{"formula": "L12 Cu3Au", "sg": "Pm-3m", "xc": "r²SCAN", "density of states within about 0.4 eV of the Fermi level [states/eV per atom]": 0.270}
{"formula": "SnPtSc2(110) surface", "sg": "P4/mmm", "case": "film thickness 6.9 Å", "xc": "PBEsol", "work function [eV]": 3.8}
{"formula": "GaZn3Y2La2", "sg": "R3m", "xc": "HSE06", "bulk modulus [GPa]": 55}
{"formula": "PNF2", "sg": "Cmc21", "case": "Ge substituting for P, 1 in 8", "xc": "r²SCAN+D3(BJ)", "net spin moment of the cell [μB]": 1, "largest spin moment on one atom [μB]": 0.538}
{"formula": "NaCsSb", "sg": "I4/mmm", "case": "point defect As_Sb, 1/10 substitution", "xc": "r²SCAN", "substitution energy [eV]": 0.2}
{"formula": "HgZn2SSe2", "sg": "Cm", "case": "neutral Zn-on-Hg antisite, 36-atom cell, from the pure elements", "xc": "PET-OMat-S (machine-learned potential)", "defect formation energy [eV]": -1.1}
{"formula": "CsLaTe2", "sg": "R-3m", "case": "(11-20) surface, 11.7 Å film", "xc": "HSE06", "surface energy [J/m2]": 0.4}
{"formula": "KNaS", "sg": "Pnma", "case": "Br substituting for S, 1 in 8", "xc": "HSE06", "theoretical widest gap near the Fermi level [eV]": 3.090, "theoretical gap between filled and empty levels [eV]": 0.000}
{"formula": "SnCs2BrI3(100) surface", "sg": "Immm", "case": "film thickness 11.5 Å", "xc": "PBEsol", "remark": "doubtful: the k-mesh, or the interpolation on it, may be too coarse", "surface energy [J/m2]": 0.1}
{"formula": "TlLaI", "case": "point defect Sc_La in a sheet, 1/8 substitution", "xc": "HSE06", "theoretical widest gap near the Fermi level [eV]": 0.539, "theoretical gap between filled and empty levels [eV]": 0.539}
{"formula": "ZnSc3N(110) surface", "sg": "Cmcm", "case": "film thickness 9.4 Å", "xc": "r²SCAN", "density of states within about 0.2 eV of the Fermi level [states/eV per atom]": 0.807}
{"formula": "Cu6Ni6RhCo", "sg": "Pm", "xc": "PBEsol", "mean distance from Co to its 12 nearest neighbours [Å]": 2.520, "mean distance from Rh to its 12 nearest neighbours [Å]": 2.529}